When Po3AsP in P2/m ((1,1) superlattice) is calculated with r²SCAN+D3(BJ), the mean P–neighbor distance (6 nearest neighbors) is 2.920 Å and the mean As–neighbor distance (6 nearest neighbors) is 2.972 Å.